the reaction Mo((CH3)3CN)(N(CH3)2)2* → Mo((CH3)3CN)(N(CH3)2)* + N(CH3)2* on Mo(111) was studied in harmonic transition-state theory on r2SCAN+rVV10//rev-vdW-DF2 (remark: the same calculation in rev-vdW-DF2 missed its lab check on barriers), where its decadic logarithm of the forward rate coefficient in s⁻¹ at 200 °C equals 12.3, its decadic logarithm of the forward rate coefficient in s⁻¹ at 300 °C equals 12.3, its decadic logarithm of the forward rate coefficient in s⁻¹ at 400 °C equals 12.4 and its common logarithm of the rate constant of the back reaction in s⁻¹ per site, at 300 °C and unit coverages equals 3.6.

Within r2SCAN meta-GGA, S on the O site in monoclinic ZrO2 (0 charge state, on the oxygen site with 3 zirconium neighbors between 2.05 and 2.16 Å) is found to have an atoms-in-molecules (AIM) charge of one oxygen atom 3.9 Å from the defect's center of -1.35 e, an atoms-in-molecules (AIM) charge of one oxygen atom 4.0 Å from the defect's center of -1.35 e and an atoms-in-molecules (AIM) charge of one oxygen atom 4.3 Å from the defect's center of -1.34 e.

Al on Ti's site in TiSi2 (Fddd) was studied in optB86b-vdW on r2SCAN geometries (remark: not checked against measurements), where its solution energy of Al relative to bulk Al and bulk Ti equals 3.01 eV.

The reaction [C5H14NSi]* + HfCl4 → Cl* + [C5H14NSi]HfCl3* at a full inhibitor layer of (dimethylamino)trimethylsilane (bound by SiMe3(NMe2) → SiC5H14N* + ½ H2; 2.0 per nm²) on clean Co(0001) surface (1.47 nm² periodic slab, gas held at 10 Pa) was studied in transition-state theory on r2SCAN+rVV10 (remark: not checked against measurements; from a constrained structure, not a true saddle; the rate leaves out the wait in a deeper state, so may be far too fast; the top may be a constrained point on the way into the layer; with estimated vibrations), where its Arrhenius activation energy referenced to the adsorbed state at 250 °C equals 0.11 eV, its log10(A / s⁻¹) for the reaction from the adsorbed state at 250 °C equals 12.4, its lg(k/s⁻¹) for the reaction starting from the adsorbed state, 250 °C equals 11.3, its log10 of the reverse rate constant in s⁻¹ at 250 °C equals -2.3 and its base-10 logarithm of the reactive sticking coefficient, 250 °C equals -0.4.

gaseous WF2(NH2) (name: amidodifluorotungsten) was studied in ωB97X-D3(BJ) (remark: a ground state's spin is unsure), where its central atom–ligand distance d(W–F) equals 1.839 angstrom, its W-N internuclear distance equals 1.897 angstrom, its angle between two W–F bonds equals 137 ° and its angle between the W–F and W–N bonds equals 111 °.

a single Cu adatom on W(110) with 0.25 ML Co substituted into the top layer was studied in DFT (PBEsol) (remark: the added element's arrangement is assumed), where its distance to the closest W atom at the transition state for the easiest surface hop equals 2.46 angstrom, its elevation above the unadsorbed surface's outermost atom at the activated state of the easiest hop equals 2.05 angstrom, its Bader charge in the transition state (TS) of the easiest hop equals -0.19 e and its absolute value of the Hirshfeld-projected spin moment on the adatom, easiest-hop TS equals 0.00 μB.

CH2NH on the Al-terminated (110) surface of Al3Ti was studied in rev-vdW-DF2, where its ZPE change on adsorption equals 0.07 eV, its ΔΦ upon adsorption (1 adsorbate per 1.4 nm²) equals -0.13 eV and its highest-frequency harmonic mode of the adsorbate equals 3307 cm⁻¹.

the gas-phase reaction ZrCl3 → ZrCl2 + Cl was studied in RPBE//PBE0-D3(BJ) (remark: not checked against measurements; a ground state's spin is unsure), where its molar enthalpy of reaction at 298 K equals 491.5 kJ/mol.

Within r2SCAN+rVV10, a free-standing (111) film of 5 cation layers cut from polar orthorhombic (Pca21) Hf0.5Zr0.5O2 (polar axis c, Hf and Zr in alternate planes, 1×2 cell, with 3 × (OH⁻ added on the positive face and H⁺ added on the negative face) per 91 Å² cell) (remark: not checked against measurements; includes the effect of the field from its faces' net charge) is found to have a surface excess energy per unit area relative to the parent crystal and gaseous H2O at 0 K, averaged over both sides of 1.109 J m-2, an energy measured from the monoclinic (P21/c) bulk and a reservoir of free H2O at 0 K of 352.9 meV per cation and an E(products) − E(reactants) per pair of charges put on the faces when the bare slab takes up H2O of -2.090 eV.

the gas-phase dissociative electron attachment e⁻ + GeMe(OH) → GeMe + OH⁻ was studied in ωB97M-V//ωB97X-D3(BJ) (remark: not checked against measurements), where its thermodynamic threshold (T = 0 K) equals 2.67 eV.

Hf on Ga's site in zinc-blende GaAs (F-43m) (in the growth that favours it most, with chemical potentials relative to the elements of -2.08 eV for Hf and -0.68 eV for Ga) was studied in r2SCAN with HSE06 band edges (remark: not checked against measurements), where its E_form at the VBM (q = +1) equals 1.33 eV, its E_form at the VBM (q = 0) equals 2.60 eV, its E_form at the VBM (q = -1) equals 4.37 eV and its defect formation energy E^f for a mid-gap Fermi level equals 2.01 eV.

adsorbed CHC on Si-terminated tetragonal WSi2(112) was studied in rev-vdW-DF2 (remark: this method missed its lab check), where its ΔE_f [CH4(g)/H2(g) reference] equals 2.43 eV.

A surface Cu atom (bonded to 9 Cu, and to Mg of the adsorbate; level with the adsorbate-free surface's top heavy atom; one of 4 alike) beside intact adsorbed MgCp2 on clean Cu(111) surface (coverage 1.14 × 10¹⁴ cm⁻²) was studied in r2SCAN on r2SCAN+rVV10 geometries (remark: partly dissociated, with a bond stretched by over 18%; at best metastable, as a reacted form is lower), where its Bader charge on Cu in the ground state equals -0.08 e, its QTAIM charge of Cu in the presence of the core hole, including the hole's charge equals 0.40 e and its max–min spread in initial-state Cu 2p3/2 chemical shifts among like atoms equals 0.31 eV.

The mean line of the regular In atoms inside the InP in a stack of Al2O3 on indium-terminated (001) InP was studied in HSE06 ΔSCF (remark: one small model of the interface), where its In 3d binding-energy shift from gaseous InCl3, with the solid referenced to the VBM of InP and the gas to the vacuum level equals -9.76 eV.

One CH4 molecule in SiO2 (amorphous) was studied in PBE0-D3(BJ) on r2SCAN+rVV10 geometries (remark: not checked against measurements; a learned potential made the glass), where its E_sol (most stable site, vs. free gas, < 0 if bound, median of 5 cells) equals -0.34 eV.

the reaction Al(acac)Cl* → AlCl* + acac* on Al-terminated θ-CuAl2(001) (acac: acetylacetonate) was studied in r2SCAN+rVV10//rev-vdW-DF2 (remark: this method puts whole depositions too far uphill; the surface itself rearranges), where its reaction energy relative to isolated adsorbed species, without coadsorbate interactions equals 0.74 eV.

K on Si's site in 3C-SiC (F-43m) (charge +1, 2 unpaired electrons, no free-carrier scattering, 1e20 defects/cm³, 300 K, relaxation-time approximation) was studied in HSE06 (partly with r2SCAN force constants) + T-matrix and Boltzmann transport (remark: the same calculation in r2SCAN missed its lab check on dopants that give free carriers; the defect's scattering is probably a little low; leaves out scattering by the defect's spin or reorientation; may not be converged in the phonon mesh), where its ν at 50% cumulative κ_L equals 2.1 THz and its phonon mean free path Λ corresponding to a normalized cumulative thermal conductivity of 50% equals 1700 nm.

A Ga atom (bonded to 4 O and 1 H; to 4 O without the defect; 1.78 Å from the defect) at interstitial H (charge -1; as H on metal; nearest metals Zn at 1.7 Å, Ga at 1.8 Å, Ga at 3.0 Å, Zn at 3.3 Å and Ga at 3.3 Å) in melt-quenched amorphous InGaZnO4 (quench rate 3 K/ps) was studied in LAK on r2SCAN geometries (remark: such values missed their lab check; a learned potential made the glass; usually not the lowest form at this charge; includes a lasting rearrangement of the glass; the sign means little, as η is near 1), where its C_Q(⁷¹Ga) equals -13.3 MHz.

Al4Ca (I4/mmm) was studied in DFT (PBEsol) (remark: not checked against measurements), where its ρ₀λ product along a (constant mean free path approximation) equals 14.4 ×10⁻¹⁶ Ω m², its ρλ along the c axis at constant λ equals 28.4 ×10⁻¹⁶ Ω m² and its orientation-averaged ρ₀λ figure of merit in the constant-mean-free-path approximation equals 17.2 ×10⁻¹⁶ Ω m².

Within r2SCAN+rVV10, polar orthorhombic (Pca21) Hf0.5Zr0.5O2 with Ga on 6.25% of the cation sites and compensating vacancies on 1.56% of the O sites (stress-free, one quasi-random Hf15Zr15Ga2O63 cell) is found to have a volume per cation site of 33.34 Å^3 and a d_polar, anion average, referenced to fluorite sites of 0.246 angstrom.

the gas-phase dissociation In(CH2Ph)Cl2 → InCl2 + CH2Ph was studied in ωB97M-V//ωB97X-D3(BJ) (remark: not checked against measurements), where its bond dissociation energy at 0 K equals 2.17 eV.

Within LDA + Kubo-Greenwood on PBEsol geometries, anti-site disordering in Al5Mo (R-3c, No. 167) (long-range order parameter S = 0.74, with 1 fully ordered and 0 fully disordered, static lattice, directionally averaged) (remark: not checked against measurements) is found to have a ρ_0 of 220 μΩ cm.

Within r2SCAN+rVV10, a RuAl(110)/Pca2_1-Hf0.5Zr0.5O2(001)/RuAl(110) heterostructure under short-circuit boundary conditions (6 cation planes thick, ordered alloy, CsCl-type RuAl strained to fit the film, abrupt single-domain model, polarization counted from cubic fluorite, at the interface that the polarization points away from) (remark: not checked against measurements) is found to have a number of contacts per unit area between film Zr and electrode Al atoms of 2.5 per nm², a minimum distance between Zr in the film and Al in the electrode of 2.96 angstrom, an average Zr–Al contact length (Zr in the film, Al in the electrode) of 2.98 angstrom, a number of contacts per unit area between film Hf and electrode Al atoms of 5.0 per nm², a minimum distance between Hf in the film and Al in the electrode of 3.08 angstrom and an average Hf–Al contact length (Hf in the film, Al in the electrode) of 3.23 angstrom.

CH4 adsorbed on a free monolayer of h-BN (coverage 0.74 per nm², intact) was studied in r2SCAN+rVV10, where its surface distortion energy equals 0.00 eV, its adsorbate preparation energy equals 0.00 eV, its ΔE_int of the deformed adsorbate and slab equals -0.13 eV, its E_c^nl contribution to E_ads equals -0.08 eV, its ZPE change on adsorption equals 0.02 eV and its largest harmonic wavenumber of the adsorbed species equals 3146 cm⁻¹.